Simulation summary

Q: What does HSE06+D3(BJ) give for TiMoS<sub>2</sub>Te<sub>2</sub> [P3m1]?
A: The calculated minimum direct band gap is 1.107 eV.

Q: What does LAK give for CsCl-type RhAl (+1.5% (001) biaxial strain, out-of-plane dimension fixed)?
A: The calculated band gap is 0.00 eV.

Q: What does rVV10 give for Hg<sub>2</sub>GeS<sub>4</sub> [I-42m] (remark: doubtful: it includes the strain energy of another functional's geometry)?
A: The ΔH<sub>f</sub> is -0.27 eV per atom.

Q: What does HSE06+D3 give for PSF<sub>3</sub> [Pmn2<sub>1</sub>] (under an applied pressure of 6 GPa)?
A: The electron band mass is 0.61 m0.

Task: estimate the LDA result for Cs<sub>4</sub>SnO<sub>4</sub> [C2/m] (remark: doubtful: it includes the strain energy of another functional's geometry).
Answer: ΔH<sub>f</sub> -1.69 eV per atom

Q: What does PET-OMAD-S (machine-learned potential) give for In<sub>4</sub>AlN<sub>3</sub>As<sub>2</sub> [Cm]?
A: The ΔH<sub>f</sub> is -0.14 eV per atom.

Task: estimate the MS0 result for Pb<sub>2</sub>GeO<sub>4</sub> [I4/mmm].
Answer: ΔH<sub>f</sub> -1.30 eV per atom

Task: estimate the LDA result for ZrMo<sub>2</sub>Se<sub>4</sub>Te<sub>2</sub> [Cm].
Answer: density of states within about 0.2 eV of the Fermi energy 0.524 states/eV per atom

Task: estimate the LDA result for RuFe<sub>2</sub>AlC [P4/mmm] (120° spiral magnetic order) (remark: doubtful).
Answer: energy relative to the FM-initialized state 3.454 meV per Fe atom

Task: estimate the r2SCAN result for PbBeZnSe<sub>3</sub> [P3m1].
Answer: orientationally averaged effective hole mass (harmonic average) 0.435 m0

Q: What does AM05 give for SrAg<sub>4</sub> [I4/mmm] (+1.6% (100) biaxial strain, out-of-plane dimension fixed)?
A: The density of states within about 0.2 eV of the Fermi energy is 0.359 states/eV per atom, the strain-induced change in total energy is 4.990 meV/atom and the avg. in-plane stress (+ = tension) is 2.030 GPa.

Task: estimate the r2SCAN+rVV10 result for Na<sub>2</sub>AlH<sub>5</sub> [P4/mmm] (under biaxial strain of +2.4% in the (110) plane).
Answer: mean atomic volume 12.1 Å³/atom